Calculated properties

- tetragonal FeNi12Zn3 [P4/mmm]: r2SCAN + SOC orbital moments (spins along c, Fe) 0.052 μB, orbital moments (spins along a, Fe) 0.048 μB
- amorphous La2Hf2O7, interstitial Cl: HSE (remark: this method missed its lab check; a learned potential made the glass) standard deviation over sites of the vertical level above valence band (charge 0 to -1) 0.27 eV
- pyrite-type OsS2 [Pa-3]: r²SCAN field gradient Vzz (Os) -7.82 ×10²¹ V/m², field gradient's asymmetry (Os) 0.00, quadrupole coupling size (Os) 163 MHz, highest NQR line (Os) 81.3 MHz
- BaAg2GeS4 [I222]: r²SCAN rms displacement at 298 K (Ag, a) 0.133 Å, rms displacement at 298 K (Ag, b) 0.172 Å, rms displacement at 298 K (Ag, c) 0.194 Å, rms displacement at 298 K (Ba, a) 0.125 Å, rms displacement at 298 K (Ba, b) 0.117 Å, rms displacement at 298 K (Ba, c) 0.106 Å
- chalcopyrite BeGeP2, O dopant on a P site (O_P): HSE transition level above valence band (+1/0) 0.32 eV, transition level below conduction band (+1/0) 1.30 eV, transition level above valence band (0/-1) 1.03 eV, transition level below conduction band (0/-1) 0.59 eV
- Al0.9Sn0.1O1.55/4H-SiC: r²SCAN (remark: a learned potential made the glass) insulator density 3.453 g/cm³, insulator's optical permittivity 2.862
- tetragonal lanthanum copper oxysulfide (LaCuOS) [P4/nmm], r2SCAN-optimized structure: G₀W₀@r2SCAN, plus r2SCAN's shift by spin-orbit coupling calculated least direct gap 3.09 eV [experiment: band gap = 3.1 eV (ZrCuSiAs type, direct)]
- amorphous Si3N4, Ni on Si's site: HSE (remark: this method failed its lab check in oxides; a learned potential made the glass; the carrier often lies away from the defect) standard deviation over sites of the transition level above valence band (0/-1) 0.22 eV